Task: estimate the r2SCAN with semicore states result for a Ga atom (bonded to 4 O at 1.79 to 1.91 Å) in a-InGaZnO4 model prepared by cooling at 3 K/ps (defect-free quenched configuration #7) (remark: such values missed their lab check; a learned potential made the glass).
Answer: quadrupole coupling C_Q of ⁷¹Ga -17.7 MHz